With PBEsol, we obtain for cubic Co2CrGa [#225] a single-crystal elastic constant C12 of 206.3 GPa, a single-crystal elastic constant C44 of 152.9 GPa, a largest on-site spin moment of 1.450 μ_B and a polycrystalline Poisson's ratio ν (Hill average) of 0.336.